rhombohedral Ag3Cs3As2 (space group R-3m)
functional: PET-OMat-S+D3(BJ) (machine-learned potential)
volume: 32.6 Å3/atom

monoclinic CO2 (space group C2)
functional: mTASK
remark: doubtful
me*: 1.71 m0

tetragonal Pt2TiMgSr (space group I-4m2), (100)-oriented surface, d_slab = 8.5 Å
functional: PBEsol
calculated electronic band gap: 0.00 eV

Cu2ZnPbTe4 (space group Fmm2)
functional: PBEsol
a: 8.691 angstrom
b lattice parameter: 8.687 angstrom
c lattice constant: 12.21 angstrom
ρ: 6.555 g/cm^3
average nearest-neighbor distance ⟨dNN⟩: 2.609 angstrom
mean bond length at the Zn site for 4-fold coordination: 2.632 angstrom

WC-type ZrTe, Ta substitutional on Zr, sublattice concentration 1/18
functional: HSE06
mean density of states in a window of roughly ±0.4 eV centred on EF: 0.247 states/eV per atom

orthorhombic Ti4MgCaO8 (space group Amm2)
functional: PBEsol
remark: doubtful: the average over energy may be far from the value at the Fermi level itself, and can even change the other way
mean density of states in a window of roughly ±0.4 eV centred on EF: 0.421 states/eV per atom

Rb4SSe (space group R-3m)
functional: HSE06
calculated Eg (direct): 2.881 eV

Ta6PdRhPt4 (space group I4/mmm)
functional: PET-MAD-S 1.6 (machine-learned potential)
G_VRH: 100.7 GPa
E_VRH: 263.7 GPa
highest zone-center phonon frequency of the computed cell: 217.9 1/cm
ΔE_mix vs. P4/mmm Ta3RhPt2 and P4/mmm Ta3PdPt2: 1.431 meV atom⁻¹
isotropic Poisson ratio (VRH): 0.309

monoclinic GaCrTa (space group C2/m)
functional: r2SCAN+rVV10
mean density of states in a window of roughly ±0.4 eV centred on EF: 0.664 states/eV per atom

tetragonal Zn2PtTa (space group P4mm), (110)-oriented surface, d_slab = 6.0 Å
functional: HSE06
calculated electronic band gap: 0.00 eV

monoclinic LaTeO4F (space group C2/m), neutral Te vacancy, supercell of 28 atoms
functional: HSE06
calculated largest energy gap near the Fermi level: 2.631 eV
calculated HOMO-LUMO energy gap ΔEHL: 2.631 eV
cell spin magnetic moment: 2 μB
highest spin moment of any atom: 0.672 μB

orthorhombic PtScGe (space group Pnma), neutral Pt self-interstitial, 24-atom simulation cell, with respect to the elemental phases
functional: PBEsol
ΔEf: 1.65 eV

triclinic NiZn4P7 (space group P1), two solute atoms far from each other
functional: PET-OMat-S (machine-learned potential)
defect–defect interaction energy (negative if attractive): -0.690 eV

Y2AuCuSi2 (space group P-6m2), neutral Au vacancy, 24-atom cell
functional: r²SCAN
average nearest-neighbor outward relaxation at the defect site: -0.119 angstrom
max. displacement of host atoms: 0.119 angstrom

LaNi6Ge4 (space group P-6m2), neutral Ge vacancy (10-fold site), 33-atom cell
functional: LDA
mean density of states in a window of roughly ±0.4 eV centred on EF: 0.633 states/eV per atom

trigonal ordered Hf0.5Zr0.5S0.5Se1.5 (space group P-3m1)
functional: r2SCAN+D3(BJ)
a: 3.738 angstrom
c lattice constant: 24.44 angstrom

orthorhombic Sn3Mg4 (space group Immm), (001)-oriented surface, d_slab = 11.3 Å
functional: PBEsol
surface energy σ: 0.75 J/m²

L12 Pd3Ti, Pt substitutional on Ti, sublattice concentration 1/8
functional: PBEsol
remark: doubtful: the average over energy may be far from the value at the Fermi level itself, and can even change the other way
mean density of states in a window of roughly ±0.4 eV centred on EF: 0.544 states/eV per atom

hexagonal NiY2Ge3 (space group P6/mmm), neutral Ni vacancy, supercell of 24 atoms
functional: PBEsol
mean density of states in a window of roughly ±0.4 eV centred on EF: 0.393 states/eV per atom

Cd3HgZn2Te6 (space group Pm), P substituting for Te (next to 1 Cd and 3 Zn), 1 in 12
functional: r²SCAN
substitution energy E_sub: 1.46 eV

Ca3Rh8In (space group R3m)
functional: AM05
mean density of states in a window of roughly ±0.4 eV centred on EF: 1.083 states/eV per atom

orthorhombic TiZnCu2S4 (space group Pmn21)
functional: r²SCAN
median photon energy of the optical transitions: 2.932 eV

orthorhombic In5ZnLa6 (space group Cmmm)
functional: r²SCAN
remark: doubtful: it includes the strain energy of another functional's geometry
heat of formation: -0.58 eV/atom

orthorhombic GaInNAs (space group Pmc21), O substitutional on N, sublattice concentration 1/8
functional: PBEsol
substitution energy E_sub: -2.11 eV